compound, space group, method, average nearest-neighbor distance at the 6-coordinate Ti site [Å]
TiW₂CN₂, No. 8, DFT-r2SCAN, 2.183
W2TiC2Si, Cm, DFT-PBEsol, 2.502
TiPt₂S₂Se₄, No. 12, r2SCAN+D3(BJ), 2.489
TaTi₂CN₂, No. 8, DFT-r2SCAN, 2.190
WTi2S2Se4, Cm, r2SCAN+D3(BJ), 2.518
TiPt2S3Se3, Cm, r2SCAN+D3(BJ), 2.514
Mg₂TiO₄ (magnesium titanium oxide), No. 12, DFT-HSE06, 1.985
TiSi₃O₈, No. 10, DFT-r2SCAN, 1.928